{"compound": "the aqueous conversion of [Cu(H3SiO4)(H2O)5]⁺ (octahedral, doublet, ligand bound by 1 O, protonated at O ×3) to [Cu(H3SiO4)(H2O)3]⁺ (square planar, doublet, ligand bound by 1 O, protonated at O ×3)", "system": "balanced by liquid water; ligand, in any protonation state: silicate", "method": "ωB97M-V/SMD//B3LYP-D4 with no outer waters", "remark": "not checked against measurements", "change in standard Gibbs free energy at 25 °C [kJ mol⁻¹]": 5.7}
{"compound": "the aqueous conversion of [Ta(C6H5O)(OH)4(H2O)] (octahedral, singlet, ligand bound by 1 phenolic O) to [Ta(C6H5O)(OH)4] (trigonal bipyramidal, singlet, ligand bound by 1 phenolic O)", "system": "balanced by liquid water; ligand, in any protonation state: phenolate", "method": "ωB97M-V/SMD//B3LYP-D4 with no outer waters", "remark": "not checked against measurements", "change in standard Gibbs free energy at 25 °C [kJ mol⁻¹]": 19.0}
{"compound": "aqueous conversion of [Ce(OH)(H2O)7]²⁺ (dodecahedral, doublet) to [Ce(OH)(H2O)5]²⁺ (octahedral, doublet)", "system": "equation balanced using liquid H2O", "method": "r2SCAN-D4/SMD//B3LYP-D4 with no outer waters", "remark": "not checked against measurements; Ce's f orbital was held fixed, which can move it by several kJ/mol", "change in standard Gibbs free energy at 25 °C [kJ mol⁻¹]": 11.9}
{"compound": "the aqueous conversion of [Co(H2PO4)(H2O)5]⁺ (octahedral, quartet, ligand bound by 1 phosphoryl O, protonated at phosphoryl O ×2) to [Co(H2PO4)(H2O)4]⁺ (trigonal bipyramidal, quartet, ligand bound by 1 phosphoryl O, protonated at phosphoryl O ×2)", "system": "balanced by liquid water; ligand, in any protonation state: phosphate", "method": "ωB97M-V/SMD//B3LYP-D4 with no outer waters", "remark": "not checked against measurements", "change in standard Gibbs free energy at 25 °C [kJ mol⁻¹]": 21.4}
{"compound": "aqueous conversion of [In(C6H4O2)(H2O)4]⁺ (octahedral, singlet, ligand bound by 2 phenolic O) to [In(C6H5O2)(OH)(H2O)4]⁺ (octahedral, singlet, ligand bound by 1 phenolic O, protonated at phenolic O)", "system": "balanced by liquid water; ligand, in any protonation state: catecholate", "method": "r2SCAN-D4/SMD//B3LYP-D4 with no outer waters", "remark": "not checked against measurements", "change in standard Gibbs free energy at 25 °C [kJ mol⁻¹]": 23.3}
{"compound": "aqueous conversion of [Mn(C3H2O4)(H2O)4] (octahedral, sextet, ligand bound by 2 carboxyl O) to [Mn(C3H2O4)(H2O)5] (octahedral, sextet, ligand bound by 1 carboxyl O)", "system": "balanced by liquid water; ligand, in any protonation state: malonate", "method": "LC-ωPBE-D3(BJ)/SMD//B3LYP-D4 with no outer waters", "remark": "not checked against measurements", "change in standard Gibbs free energy at 25 °C [kJ mol⁻¹]": 26.1}
{"compound": "aqueous conversion of C2H6O7P2²⁻ (singlet, protonated at alcohol O and phosphoryl O ×2) to C2H6O7P2²⁻ (singlet, closed by a hydrogen bond from an acidic OH to another of its oxygens, protonated at alcohol O and phosphoryl O ×2)", "system": "ligand, in any protonation state: 1-hydroxyethane-1,1-diphosphonate", "method": "r2SCAN-D4/SMD//B3LYP-D4 with no outer waters", "remark": "not checked against measurements", "change in standard Gibbs free energy at 25 °C [kJ mol⁻¹]": -20.1}
{"compound": "aqueous conversion of [Fe(NH3)2(OH)(H2O)2]⁺ (trigonal bipyramidal, quintet) to [Fe(NH3)2(OH)(H2O)]⁺ (tetrahedral, quintet)", "system": "equation balanced using liquid H2O", "method": "ωB97M-V/SMD//B3LYP-D4 with no outer waters", "remark": "not checked against measurements", "change in standard Gibbs free energy at 25 °C [kJ mol⁻¹]": 6.2}